r2SCAN with the gap of HSE06, with independent particles gives Zn3AlSbTe3 [Pmn21] a max. principal RI (λ = 633 nm) of 3.15. r2SCAN with the gap of HSE06, with independent particles gives Ge1 O3 Ti1 [R3̄] a max. principal RI (λ = 633 nm) of 2.45. r2SCAN with the gap of HSE06, with independent particles gives BiAuO2 [P21/m] a max. principal RI (λ = 633 nm) of 2.87.